1. calcium cadmium zinc sulfide (CaCdZn$_{6}$S$_{8}$) (P$\bar{4}$2m, No. 111): SevenNet-0 (machine-learned potential) V/N 22.2 Å³/atom
2. antiperovskite NiFe$_{3}$N, -1.5% uniaxial strain parallel to [110]: DFT (PBEsol) (remark: doubtful) total DOS at the Fermi energy 1.117 states/eV per atom
3. sodium manganese zinc fluoride (NaMnZn$_{2}$F$_{7}$) (Imma, No. 74): PBE+U net magnetization 0.00 μB per atom
4. Pd4AuAgSn4 (Pm): DFT (LDA) V/N 18.6 Å³/atom
5. Fe-Pt-Co compound FePt$_{3}$Co$_{2}$ (Pmmm, No. 47): DFT (PBE) net magnetization 1.31 μB per atom
6. NbSiC2 (P3m1), +2% uniaxial strain along [11-20]: DFT (PBEsol) cell length a 3.207 Å, unit-cell edge length c 21.63 Å, crystal density 4.937 g/cm³, average nearest-neighbour interatomic distance 1.963 Å, smallest first-neighbour distance of carbon 1.896 Å, distance from C to its farthest first-shell neighbor 2.162 Å
7. GaSe, sheet, +1.5% uniaxial strain in its plane, at right angles to a shortest lattice vector: PBE+SOC EA 4.11 eV
8. indium gallium aluminum nitride (In$_{2}$GaAl$_{3}$N$_{6}$) (P3m1, No. 156), under an applied pressure of 10 GPa: DFT (PBE) V/N 11.9 Å³/atom
9. GaInPAs (P3m1, No. 156), ε$_{biax}$ = +1% in the (11$\bar{2}$0) plane: DFT (PBEsol) min. optical phonon freq. at Γ (imag. as negative) 53.04 cm^-1
10. ZrTe$_{2}$ (zirconium ditelluride), atomically thin sheet, isotropic in-plane strain of +3%: DFT (LDA) vacuum work function 5.17 eV
11. ordered Zr$_{0.5}$Ti$_{0.5}$Si (Pmc2$_{1}$, No. 26): PET-OMat-S (machine-learned potential) V/N 16.5 Å³/atom
12. SnMgO2 (P21/m), -1% biaxial strain in the (001) plane: PBE+D3(BJ) (remark: doubtful) harmonic mean of the directional hole effective masses 1.284 m_0